Computed values

compound & case & theory & remark & result \\
\hline
gaseous InMe3(PH3) & name: trimethyl(phosphine)indium & CCSD(T)//ωB97X-D3(BJ) & not checked against measurements & IP_vert 8.61 eV; adiabatic ionisation energy 7.64 eV; AEA to a weakly bound anionic complex of fragments 0.10 eV; vertical detachment energy of the anion (weakly bound fragments) 1.04 eV \\
slab model of the tetragonal Hf0.5Zr0.5O2 (001) surface (P42/nmc, free-standing, 2 cation layers) & indexed on a 3.6 × 3.6 × 5.2 Å cell, Hf and Zr in alternate planes, bare, held to its symmetry & r2SCAN+rVV10 & not checked against measurements; keeps its phase only while its symmetry is held & average surface M–O_2c bond length 2.01 angstrom; average Bader charge of surface O_2c -1.27 e; average surface M–O_3c bond length 2.12 angstrom; average Bader charge of surface O_3c -1.32 e \\